half-Heusler GePdZr (F-43m), (110) surface, 8.6 Å thick film by r2SCAN => electron affinity 3.77 eV
AgBr6Cs2Cu (I4/mmm), (100) surface, 7.4 Å thick film by PBEsol => electron affinity 5.55 eV
F2HLi (R-3m), (10-10) surface, 4.3 Å thick film by r2SCAN => electron affinity 1.52 eV
LiPdH (P4/mmm), (110) surface, 3.9 Å film by r2SCAN => electron affinity 4.42 eV
LuVO4 (P2/c), (001) surface, 5.1 Å film by r2SCAN => electron affinity 4.52 eV
Cl3I2In5 (C2/m), (010) surface, 9.5 Å thick film by r2SCAN => electron affinity 2.95 eV
Na4AgI5 (R-3m), (11-20) surface, 6.7 Å film by PBEsol => electron affinity 2.67 eV
Ti2VO4 (Fdd2), (100) surface, 4.7 Å film by HSE06 (remark: doubtful) => electron affinity 3.24 eV